Computed values

As measured, La2Si2O7 (phase not stated) has a refractive index of 1.762 (at 589 nm, greatest principal value). With G0W0+BSE, we obtain for La2Si2O7 (C2/m) (remark: doubtful) an Eb (lowest direct exciton) of 0.844 eV and a n_BSE(589 nm) of 1.797.
With r²SCAN+rVV10, we obtain for Pb4Cd2O4BrCl3 (P1) ((010) biaxial strain, ε = +1.5%) a maximum first-shell O–neighbour separation r_max of 2.360 Å and a perpendicular strain ε⊥ along the (010) normal of -1.309 %.
In the lab, unstrained Al2Se3 (defect wurtzite, P63mc) shows a band gap of 3.1 eV (300 K). With evGW0@r²SCAN, we obtain for Al2Se3 (Pna21) (-0.8% uniaxial deformation along [100]) a calculated VBM–CBM gap of 2.07 eV.
With HISS, we obtain for TiMnCoSn (F-43m) (remark: without LO-TO splitting) a highest Γ-point phonon frequency of 305 cm^-1.
Calculations on Co2CrGaO6 (R3) ((0001) biaxial strain, ε = -0.8%) with HSE03 yield an E_onset (α = 10 μm⁻¹) of 2.642 eV, a reflectance (589 nm) of 32.73 %, an index of refraction n for 589 nm light of 3.674, an imaginary part of the refractive index at 589 nm of 0.000, an index of refraction n for 193 nm light of 2.358 and an imaginary part of the refractive index at 193 nm of 1.264.
With HSEsol, we obtain for Zr3ZnP (Cmcm) (remark: doubtful: it relaxed to a cell whose proportions differ from the given one's by over 8%) a mean atomic volume of 19.6 Å³ per atom.
Calculations on BeZn3Se4 (P-43m) (-1.5% uniaxial deformation along [001]) with DD-r²SCANH yield a calculated VBM–CBM gap of 3.35 eV.
Calculations on IrSn2 (Fm-3m) with rSCAN yield a DOS near EF (about ±0.2 eV) of 0.418 states/eV per atom and an average band velocity magnitude at EF of 7.978 10⁵ m/s.
Calculations on SrAg4Ge3 (P4/mmm) with HSE12s+SOC yield a calculated VBM–CBM gap of 0.00 eV.
Calculations on Sc3HfN4 (Cmmm) (-1% uniaxial deformation along [001]) with GGA-PBEsol yield a DOS near EF (about ±0.2 eV) of 0.139 states/eV per atom, an elastic strain energy of 1.620 meV per atom and a longitudinal stress in uniaxial tension (+) or compression (−) of -4.369 GPa.
Calculations on Hf3GeO (Cmcm) (+2.4% axial strain along [100] at fixed cross-section) with optB88-vdW yield a DOS near EF (about ±0.2 eV) of 0.334 states/eV per atom.
Calculations on Y2Rh6Al3B (P-6m2) with GGA-PBEsol yield a DOS near EF (about ±0.4 eV) of 0.435 states/eV per atom.
With CAM-B3LYP, we obtain for TeOI2 (P21/c) (under 1 GPa pressure) a calculated lowest direct band-gap energy E_dir of 3.856 eV.
With PET-MAD-S 1.6 (machine-learned potential), we obtain for NaSnBr3 (P1) (Cm chemical order, 14% hetero-pairs) (remark: doubtful: it includes the strain energy of another functional's geometry) an energy per atom referenced to the Cmc21 atomic arrangement of 3.869 meV per atom.
With r²SCAN, we obtain for HfMoZr4N6 (Pm) a DOS near EF (about ±0.4 eV) of 0.315 states/eV per atom.
With r²SCAN+SOC, we obtain for MoFeIr2 (P4/mmm) (+2.4% axial strain along [001] at fixed cross-section) a DOS near EF (about ±0.2 eV) of 0.671 states/eV per atom, an average band velocity magnitude at EF of 4.039 10⁵ m/s, an elastic strain energy of 12.88 meV per atom and a longitudinal stress in uniaxial tension (+) or compression (−) of 12.37 GPa.
With MACE-MPA-0 (machine-learned potential), we obtain for VWO5 (C2/c) (remark: doubtful: it relaxed to a cell whose proportions differ from the given one's by over 8%) a mean atomic volume of 15.7 Å³ per atom.
With MS-B86bl, we obtain for Pt4Ag2InGa (P4/mmm) ((001) biaxial strain, ε = +1%) a DOS near EF (about ±0.4 eV) of 0.285 states/eV per atom.
With ωB97X, we obtain for HF3 (P21/m) an E_onset (α = 10 μm⁻¹) of 11.54 eV, a reflectance (589 nm) of 1.250 %, an index of refraction n for 589 nm light of 1.252, an imaginary part of the refractive index at 589 nm of 0.000, an index of refraction n for 193 nm light of 1.276 and an imaginary part of the refractive index at 193 nm of 0.000.
With GGA-PBEsol, we obtain for CsLaCdCl6 (P312) a mean atomic volume of 35.9 Å³ per atom.
With AM05, we obtain for ScPt2Ga7 (I4/mmm) a DOS near EF (about ±0.2 eV) of 0.268 states/eV per atom.
With GGA-PBEsol, we obtain for MnAl12 (Im-3) (under 10 GPa pressure) a DOS near EF (about ±0.4 eV) of 0.260 states/eV per atom.
Calculations on Pt5ZnP (P4/mmm) (at 2.5 GPa) with revTPSS yield a DOS near EF (about ±0.2 eV) of 0.439 states/eV per atom.
Calculations on Mg2SnSiN4 (Aem2) with HSE yield a mean atomic volume of 12.2 Å³ per atom.
Calculations on NaSc2AsO6 (R3) with HSE (remark: doubtful) yield a hole effective mass (harmonic mean over directions) of 4.992 m₀.
Calculations on VMoCu14 (Imm2) (on the lattice of VMoNi14) with HSE yield a calculated VBM–CBM gap of 0.00 eV.
Calculations on Ir3Ge (Fm-3m) with GGA-PBEsol yield a formation energy from the elements of 0.37 eV per atom.
With GGA-PBEsol, we obtain for SnPbCd6Se6Te2 (Pm) (fixed SnPbGe6Se6Te2 cell) a DOS near EF (about ±0.4 eV) of 0.147 states/eV per atom.
With v2-sregTM, we obtain for Cr3CP (Cmcm) (FM state) a total magnetic moment per atom of 0.36 μB per atom.
With r²SCAN0, we obtain for Hf2CN4 (P-3m1) (+1% biaxial strain in the (0001) plane) a calculated VBM–CBM gap of 4.46 eV.
Calculations on Sr2Ga2Bi (Cmmm) (fixed Sr2Sn2Bi cell) with GGA-PBEsol yield a DOS near EF (about ±0.2 eV) of 0.674 states/eV per atom.
Calculations on VZnCd2In3 (C2/m) with r²SCAN yield a DOS near EF (about ±0.2 eV) of 0.354 states/eV per atom.